Calculated properties

At the r2SCAN+rVV10 level, GeH4/CoSi2(111), clean surface, Si-Co-Si trilayer termination (coverage 0.91 × 10¹⁴ cm⁻², molecular state) (remark: at best metastable, as a reacted form is lower in r2SCAN+rVV10) shows a shortest nonbonded distance from adsorbate Ge to surface Co of 4.18 Å and a largest change in Ge-H bond length on adsorption of 0.004 Å.